- perovskite SrZrO3 with 1 Cd for Sr in 8 formula units, stress-free, space group Pm, pseudocubic axes a ≤ b ≤ c: LDA (remark: not checked against measurements; the cell is polar, so this may be a frozen ferroelectric's response; includes local shifts around the defects) polarization P from ionic displacements and formal charges 2.8 μC/cm2
- perovskite BaTiO3 with 2 K for Ba and 2 Ta for Ti in 8 formula units, one quasi-random cell, stress-free, space group Cm, pseudocubic axes a ≤ b ≤ c: PBEsol (remark: not checked against measurements; the cell is polar, so this may be a frozen ferroelectric's response; includes local shifts around the defects) polarization P from ionic displacements and formal charges 18.6 μC/cm2
- Pb-substituted perovskite SrTiO<sub>3</sub> (4 Pb on Sr sites per 8 formula units), single quasirandom supercell, fully relaxed at zero pressure, P42mc phase, pseudocubic lattice parameters a ≤ b ≤ c: PBEsol (remark: not checked against measurements; the cell is polar, so this may be a frozen ferroelectric's response; omits the quantum motion that keeps real SrTiO3 non-polar; includes local shifts around the defects) polarization P from ionic displacements and formal charges 37.5 μC/cm2
- Ba-substituted perovskite SrTiO<sub>3</sub> (4 Ba on Sr sites per 8 formula units), one quasi-random cell, (111) film at 0% biaxial strain, space group Cc, pseudocubic axes a ≤ b ≤ c: r2SCAN+rVV10 (remark: not checked against measurements; for one orientation of the dopants; the cell is polar, so this may be a frozen ferroelectric's response; omits the quantum motion that keeps real SrTiO3 non-polar; includes local shifts around the defects) polarization P from ionic displacements and formal charges 17.9 μC/cm2
- BaZrO<sub>3</sub> in the perovskite structure with 1 Y and 1 F substituting for Zr and O, respectively, per 8 f.u., lowest-energy config. found, stress = 0, SG Cm, pseudocubic a ≤ b ≤ c: LDA (remark: not checked against measurements; the cell is polar, so this may be a frozen ferroelectric's response; includes local shifts around the defects) polarization P from ionic displacements and formal charges 1.3 μC/cm2
- perovskite BaTiO3 with 2 La for Ba and 2 Sc for Ti in 8 formula units, one quasi-random cell, stress-free, space group Cm, pseudocubic axes a ≤ b ≤ c: LDA (remark: not checked against measurements; the cell is polar, so this may be a frozen ferroelectric's response; includes local shifts around the defects) polarization P from ionic displacements and formal charges 19.4 μC/cm2
- SrZrO<sub>3</sub> in the perovskite structure with 1 Na and 1 F substituting for Sr and O, respectively, per 8 f.u., lowest-energy configuration found, zero stress, space group Pm, pseudocubic axes with a ≤ b ≤ c: PBEsol (remark: not checked against measurements; the cell is polar, so this may be a frozen ferroelectric's response; includes local shifts around the defects) polarization P from ionic displacements and formal charges 3.2 μC/cm2
- Ruddlesden-Popper Sr5Ti4O13 with 4 Ba for Sr in 2 formula units, lowest arrangement found, stress-free, space group Fmm2, the ideal Ruddlesden-Popper cell's axes a ≤ b: r2SCAN+rVV10 (remark: not checked against measurements; functionals disagree on how polar it is; the cell is polar, so this may be a frozen ferroelectric's response; includes local shifts around the defects) polarization P from ionic displacements and formal charges 8.3 μC/cm2
- a (110) superlattice of perovskite BaTiO3 and BaSnO3, 3 and 1 cation planes in turn, stress-free, space group Pmm2, pseudocubic axes a ≤ b: LDA (remark: not checked against measurements; the cell is polar, so this may be a frozen ferroelectric's response) polarization P from ionic displacements and formal charges 15.0 μC/cm2
- (Gd, F) co-doped rutile TiO<sub>2</sub> with 1 Gd replacing Ti and 1 F replacing O in 16 formula units, lowest-energy configuration found, relaxed to zero stress, space group Cm, parent rutile axes with a ≤ b: PBEsol (remark: not checked against measurements; the rutile cell can't hold a distortion that may lower it; the cell is polar, so this may be a frozen ferroelectric's response; undoped rutile TiO2 comes out much too soft; includes local shifts around the defects) polarization P from ionic displacements and formal charges 9.5 μC/cm2
- SrTiO<sub>3</sub> in the perovskite structure with 2 Ba and 2 Hf substituting for Sr and Ti, respectively, per 8 f.u., single quasirandom supercell relaxed to zero stress, Cc, pseudocubic axes ordered a ≤ b ≤ c: LDA (remark: not checked against measurements; the cell is polar, so this may be a frozen ferroelectric's response; omits the quantum motion that keeps real SrTiO3 non-polar; includes local shifts around the defects) polarization P from ionic displacements and formal charges 15.4 μC/cm2
- perovskite-phase CaTiO<sub>3</sub> with 1 lanthanum and 1 lithium co-substituted for calcium in every 8 formula units, lowest-energy configuration found, zero stress, space group Pm, pseudocubic axes with a ≤ b ≤ c: PBEsol (remark: not checked against measurements; the perovskite cell's tilts and polarity may come from its cation order; the cell is polar, so this may be a frozen ferroelectric's response; includes local shifts around the defects) polarization P from ionic displacements and formal charges 21.3 μC/cm2
- CaTiO<sub>3</sub> perovskite, 1 Ca replaced by K and 1 Ti replaced by Nb, 8 formula units, P1, one SQS, σ<sub>ij</sub> = 0, pseudocubic frame with a ≤ b ≤ c: PBEsol (remark: not checked against measurements; the perovskite cell's tilts and polarity may come from its cation order; the cell is polar, so this may be a frozen ferroelectric's response; includes local shifts around the defects) polarization P from ionic displacements and formal charges 14.0 μC/cm2
- rutile-phase TiO<sub>2</sub> with 3 boron substituted for titanium and 1 interstitial boron for every 12 formula units, lowest-energy configuration found, relaxed to zero stress, space group P1, parent rutile axes with a ≤ b: LDA (remark: not checked against measurements; the rutile cell is partly reconstructed; the rutile cell can't hold a distortion that may lower it; the cell is polar, so this may be a frozen ferroelectric's response; undoped rutile TiO2 comes out much too soft; includes local shifts around the defects) polarization P from ionic displacements and formal charges 40.0 μC/cm2